When the etch step (*O)Si(OH)3 + H2O(g) + NH3(g) → *OH + NH3(g) + Si(OH)4(g) (H2O breaking the last Si-O back bond, with NH3 as the proton's relay; once the site has reacted with 2 H2O) on OH-terminated amorphous SiO2 (4.1 OH nm⁻²) (Si site with initial Si-O bond lengths of 1.60, 1.61, 1.63 and 1.64 Å, cleavage of the 1.63 Å bond, 1.45 nm² surface cell) is calculated with HSE06-D3(BJ)//r2SCAN+rVV10 (remark: r2SCAN+rVV10 missed its lab check on barriers; a higher saddle may lie on the way; one patch of a glass that a learned potential made; one site of one small amorphous model; the reference surface relaxed to a lower form; the surface is metastable, as it has a lower form), the energy barrier from the adsorbed reactants to the transition state is 1.33 eV, the ΔE‡ measured from the separated reactants is -0.13 eV, the ΔE‡_rev (from an intermediate) is 1.06 eV and the overall Ea (max. rise from any state to a later one, incl. desorption) is 2.39 eV.